Formula & Symmetry & System & Functional & Remark & Near-Fermi-level density of states (DOS, window half-width ≈ 0.4 eV) [states/eV per atom] \\
\hline
Ta6CN2 & P-31m & neutral C-on-N antisite, 27-atom cell & DFT-PBE & - & 0.329 \\
In$_{4}$SbAs$_{3}$ & I$\bar{4}$2m, no. 121 & - & r2SCAN+SOC & - & 0.400 \\
CMoN2Ta2 & Amm2 & - & revTPSS & - & 0.188 \\
rock-salt ZrN & - & $\mathrm{Hf_{Zr}}$, 1 in 16 & SCAN & - & 0.300 \\
TiGeSi & Fdd2, no. 43 & neutral $\mathrm{H_{i}}$, 36-atom cell & vdW-DF-C09 & - & 0.327 \\
RuBr$_{3}$ & P6$_{3}$/mcm, no. 193 & $\mathrm{Cl_{Br}}$, 1 in 18 & PBE+D3(BJ) & doubtful & 0.597 \\
La2Pd3IrGe4 & P4mm & Zn substituting for Ge (next to 2 Ir and 2 Pd), 25% Zn & DFT-PBEsol & - & 0.634 \\
Nb$_{2}$CN & P$\bar{6}$m2, no. 187 & $\mathrm{Sb_{Nb}}$, 25% Sb & revTPSS & - & 0.441 \\